Calculated properties

Compound  Symmetry  System  Functional  d(Ti–S) of the most stretched bond at tensile strain ε = 12.5% [Å]  d(Ti–S) of the most stretched bond at tensile strain ε = 15% [Å]  d(Ti–S) of the most stretched bond at tensile strain ε = 17.5% [Å]  d(Ti–S) of the most stretched bond at tensile strain ε = 20% [Å]
N1 Ti1  Fm-3m  periodically ordered alloy containing 1 S_N per 8 N lattice sites, neutral Ti8N7S cell of symmetry Fm-3m, in tension along [100], other stresses relaxed  r2SCAN meta-GGA  2.678  2.747  2.819  2.899